Calculated properties

Formula  Symmetry  Case  Theory  Remark  Result
Ga2O3 with an amorphous structure  -  O atom (bonded to 3 Ga at 1.82 to 1.89 Å), quenched structure 8, no defects  r²SCAN with semicore states  such values missed their lab check; a learned potential made the glass  C_Q (e²qQ/h) of ¹⁷O 4.87 MHz
otherwise clean InAs(001)-β2(2×4) surface  -  reaction Cl* + H* → HCl(g) (recombinative desorption) at a threefold atom at the trench's edge and the dimer atom that it bears (In-Cl and As-H), 2.96 nm² surface cell  rev-vdW-DF2//r²SCAN+rVV10  r2SCAN+rVV10 missed its lab check on barriers  energy barrier 0.95 eV; backward barrier from the adsorbed products 0.15 eV; overall activation energy, largest rise from any state to a later one, with desorption included 1.05 eV
gaseous V(NtBu)Cl2  -  name: (tert-butylimido)dichlorovanadium  ωB97M-V//ωB97X-D3(BJ)  not checked against measurements  adiabatic electron affinity 2.41 eV
freestanding HfO2 membrane with (001) faces and 6 cation layers, derived from the polar oIII polymorph (Pca2_1)  -  c-axis polarization, 1×2 surface periodicity, positive face gaining and negative face losing 1 O²⁻ per 52 Å²  HSE06 on r²SCAN+rVV10 geometries  not checked against measurements; it may have no barrier to the lower form; only metastable  surface energy (mean of both faces) 1.87 J m⁻²; total energy relative to the bulk m-phase (P21/c) 581.8 meV per cation; vacuum level of the positively polarized surface relative to the negatively polarized surface -0.49 eV
trivalent Ge center back-bonded to two Ge atoms and one O atom near the Ge(001)/HfO2 interface  -  0.4 Å into the Ge from interface 2, the lower (001) face of Ge against HfO2, total charge 0, reaction: among the atoms of Ge• + HF, a step that breaks Ge-O, O-Hf, O-Hf, O-Hf, Hf-O, Hf-O, Hf-O, O-Hf, O-Hf, O-Hf, O-H and Hf-F and forms Ge-F and Ge-H  LC-ωPBE  one path at one site in one model; the start was held apart, and is no minimum; may include a change elsewhere in the stack; the path dips below its start; not checked against measurements  energy of the reaction-path starting point relative to the neutral dangling bond and HF at infinite separation -0.60 eV
diamond cubic Si  Fd-3m  interstitial Al, charge +2, 1 unpaired electron, no free-carrier scattering, 1e20 defects/cm³, 300 K, relaxation-time approximation  HSE06 (partly with r²SCAN force constants) + T-matrix and Boltzmann transport  the same calculation in r2SCAN missed its lab check on dopants that give free carriers; leaves out scattering by the defect's spin or reorientation  phonon frequency at 50% cumulative lattice thermal conductivity 1.7 THz; phonon MFP Λ at κ_cum/κ_L = 50% 1500 nm
Mo  Im-3m  Mg-O pair (Mg on Mo's site and interstitial O), periodic simulation cell of 108 sites  RPBE on rescaled r²SCAN geometries  not checked against measurements; the interaction reaches far, so further shells and periodic images may matter  binding energy of the lowest-energy configuration found (positive = attractive) 1.123 eV
splitting of adsorbed Al(CH3CH(CH2)CH3)3Cl into surface-bound Al(CH3CH(CH2)CH3)3 and one chlorine adatom on the aluminum-terminated (100) face of NiAl  -  -  harmonic transition-state theory on rev-vdW-DF2  this method missed its lab check on barriers; no saddle was found on the path  base-10 logarithm of the forward reaction rate constant in s⁻¹ at 200 °C 8.7; base-10 logarithm of the forward reaction rate constant in s⁻¹ at 300 °C 9.7; base-10 logarithm of the forward reaction rate constant in s⁻¹ at 400 °C 10.5; log10 of the reverse rate coefficient in s⁻¹ per surface site at 300 °C, for unit coverages of the reacting species 6.7
Al2O3 on Ga-terminated GaAs(001)  -  Ga atom (bonded to 1 O at 2.08 Å and 2 As at 2.62 to 2.66 Å; 0.0 Å from the defect's centre; 0.1 Å into the GaAs from the interface) at a Ga dangling bond (backed by two As and one O) (charge -1; 0.1 Å into the GaAs from the interface) in a stack  PBEsol ΔSCF on HSE06 geometries  atoms' shifts narrowly missed their lab check; one small model of the interface  Ga 2p binding energy shift referenced to the average in the interior of defect-free GaAs -0.92 eV; initial-state part of ΔE_B(Ga 2p) w.r.t. the mean E_B of interior sites in GaAs with the defect absent -1.40 eV; ΔE_B(Ga 2p), final-state component, referred to the average line inside the GaAs in the defect-free structure 0.48 eV
hydroxylated (101) face of α-cristobalite (SiO2) bearing 4.9 Q³ silanols per nm²  -  etch step (*CH2)SiF3 + HF(g) + H2O(g) → *CH3 + H2O(g) + SiF4(g) (HF breaking the last Si-C back bond, with H2O as the proton's relay), 1.63 nm² surface cell  RPBE//r²SCAN+rVV10  r2SCAN+rVV10 missed its lab check on barriers  activation energy from the adsorbed state 2.10 eV; transition-state energy relative to the separated reactants 1.20 eV; backward barrier from the surface-bound products 2.43 eV
TiO2(101) (anatase, clean surface)  -  surface Ti atom (bonded to 5 O, and to F of the adsorbate; 0.9 Å below the adsorbate-free surface's top heavy atom; one of 2 alike) beside reacted hexafluorobutadiene (rearranged), areal coverage of 0.86 per square nanometer  r²SCAN ΔSCF on r²SCAN+rVV10 geometries  its lab check passed, but had no case like this; other products may be lower; less sure for a transition metal in a compound  binding energy offset of the titanium 2p3/2 photoemission peak from the substrate's own peak -0.13 eV; initial-state contribution to the substrate-referenced titanium 2p3/2 binding-energy shift -0.37 eV; final-state contribution to the Ti 2p3/2 core-level shift relative to the substrate peak 0.24 eV
amorphous Ta2O5 with 4.7 OH groups per square nanometer  -  reaction O-Zr(C5H5)(NMe2)2* + H2O → O-Zr(C5H5)(NMe2)(OH)* + HNMe2 (co-reactant's ligand exchange; following O-H* + ZrCp(NMe2)3 → O-Zr(C5H5)(NMe2)2* + HNMe2; the grafted Zr is bonded to one O of the surface; one surface proton has also moved), 1.27 nm² surface cell  r²SCAN+rVV10  not checked against measurements; one patch of a glass that a learned potential made; the starting surface has a lower form  pre-reaction adsorption energy, negative when bound -1.04 eV; reaction energy ΔE, separated reactants → separated products, at the most favorable site found -0.53 eV
hydroxylated bixbyite In2O3(111), with 3.4 bridging OH per nm²  -  Zr atom (in C9H17N2Zr; bonded to 2 N and 5 C, and to O of the surface) of the adsorbed product of the step O-H* + ZrCp(NMe2)3 → O-Zr(C5H5)(NMe2)2* + HNMe2, coverage 0.56 per nm²  r²SCAN ΔSCF on r²SCAN+rVV10 geometries  its lab check passed, but had no case like this; its calibration, in a metal, may not carry over; the product may have lower forms; less sure for a transition metal in a compound  E_B(Zr 3d5/2) (adsorbate-free surface E_vac = 0, calibrated to one experimental line) 185.44 eV
RuSi  Pm-3m  Hf incorporated on the Si sublattice (Hf_Si)  optB86b-vdW on r²SCAN geometries  not checked against measurements  Hf impurity formation energy, referenced to bulk Hf and bulk Si -0.15 eV
ordered Hf0.5Zr0.5O2  Pc  W–F complex (W_Hf–F_O), polar orthorhombic phase, Hf and Zr in alternate (001) planes, charge -1, spin 1, on the O site with 2 Hf and 1 Zr at a mean 2.11 Å, about C1 symmetry, nucleus: Hf with 7 O at 2.06 to 2.21 Å, 3.18 Å from the atom with the most spin  PBEsol on HSE06 geometries  -  site spin magnetisation (Voronoi-cell integration) 0.048 electrons
MoP  P-6m2  Cl in an interstitial position (Cl_i), ground-state configuration, Cl adjacent to 3 Mo and 6 P, for HCl reacting to give dissolved Cl and free H2  r2SCAN  not checked against measurements  E_sol (no ZPE) 7.39 eV; ZPE-corrected solution energy 7.42 eV
dissociation of adsorbed HF into F* and H* on Rh(111) at a F precoverage of 11.9 nm⁻²  -  surface cell area 1.01 nm²  optB88-vdW//rev-vdW-DF2  the same calculation in rev-vdW-DF2 missed its lab check on clean surfaces' barriers; the barrier may be too high, as the path starts above the reactants' lowest state; a lower path, on which other bonds change too, may exist; only an estimate, as no saddle converged  reverse activation energy relative to the separately adsorbed products 0.23 eV; E_TS − E(gas-phase reactant) 1.95 eV
InGaZnO4 (amorphous, low density, 5.24 g/cm³)  -  In atom (bonded to 4 O; 3.83 Å from the defect) at an O vacancy with one H 2.8 Å away (charge -1; as H on metal; the missing O was bonded to 2 Ga and 2 Zn; the metals nearest to the vacant site are Ga at 1.5 Å, Ga at 1.6 Å, Zn at 2.5 Å, Zn at 2.8 Å and Ga at 3.6 Å)  r2SCAN  such values missed their lab check, which had only other elements; a learned potential made the glass; metals trap two of the electrons, and in HSE06 such forms are almost never as stable as charge +1  quadrupole coupling constant C_Q of ¹¹⁵In -443 MHz; quadrupole asymmetry parameter η 0.65
fluorinated α-Al2O3(0001), with 10.2 F per nm²  -  ligand transfer F* + SiBr4 → Br* + SiFBr3, which hands Br to a top Al atom (originally bonded to 2 O and 2 F), 1.37 nm² cell  ωB97M-V//r²SCAN+rVV10  not checked against measurements; the starting site has a lower form  binding energy of the reactant on the surface before reaction (negative if bound) -0.43 eV; ΔE (separated reactants → separated products) -0.38 eV; reaction energy from the separated reactants to the adsorbed products, before desorption -0.94 eV; energy of the desorbed gaseous product relative to its adsorbed state 0.57 eV
Be at an Ti site in a-Ti47N33O20  -  site-averaged  RPBE on r²SCAN geometries  not checked against measurements; a learned potential made the glass  substitutional energy with respect to bulk beryllium and bulk titanium 1.55 eV
gaseous ScF  -  name: scandium monofluoride  binary-encounter-Bethe (BEB) theory on Hartree-Fock orbitals with an ωB97M-V threshold  not checked against measurements; its ionization threshold is unsure; spin-contaminated  total electron-impact ionization cross section at 8 eV 0.815 Å²; total electron-impact ionization cross section at 10 eV 1.77 Å²; total electron-impact ionization cross section at 12 eV 2.52 Å²; total electron-impact ionization cross section at 15 eV 3.30 Å²; total electron-impact ionization cross section at 20 eV 4.28 Å²; total electron-impact ionization cross section at 30 eV 5.36 Å²
a Si dangling bond (backed by three N) with added S near the interface of Si3N4 on the polar faces of GaN  -  1.0 Å into the amorphous Si3N4 from interface 2, the N face, (000-1), of GaN against Si3N4  HSE06  one site in one model; the site was built around H, so may be tight; a lower structure may be missing; the passivant also bonds to other atoms; its rebonding leaves an atom further out short of a bond; not checked against measurements  binding energy E_b referenced to an isolated S atom, positive for a bound state, with the defect charge unchanged at +1 2.51 eV; energy cost of removing the bound S as a free atom with the Fermi energy at the valence band edge E_v of GaN 2.51 eV; energy cost of removing the bound S as a free atom with E_F at mid-gap of GaN 2.51 eV
third intermediate in the aqueous cleavage of the Si-O bond of Si(NH2)3-OSiH3 (a cluster model of silicon oxynitride) by H3PO4 with H3O⁺  -  3 further explicit waters, etchant at 1 mol/L, its parts already together, associative path; at this point: adduct  B3LYP-D4/C-PCM  -  Si–O_LG distance (LG: leaving group) 1.714 angstrom
Ruddlesden-Popper Ba4Ti3O10  -  (001) film at -2% biaxial strain, space group Fmm2, the ideal Ruddlesden-Popper cell's axes a ≤ b  r²SCAN+rVV10  not checked against measurements; functionals disagree on whether it's polar; the soft mode is very sensitive to the pseudopotentials; the cell is polar, so this may be a frozen ferroelectric's response  ionic polarization P_ion (nominal charges) 3.7 μC/cm2